- NiTlRbCl6 (space group #149): r²SCAN+U+rVV10 E above hull 27 meV per atom, density 3.54 g/cm³, ΔEf with SOC -1.222 eV/atom
- MgRbCs2Br5 (space group #71): r²SCAN+rVV10 density-of-states mass of conduction electrons 0.39 m_0, conduction-band effective DOS at 300 K 6.1e+18 per cm³, energy difference between the first and second conduction bands 0.96 eV, hole mass 1.9 m_0, hole DOS effective mass 5.0 m_0, NV (300 K) 2.8e+20 per cm³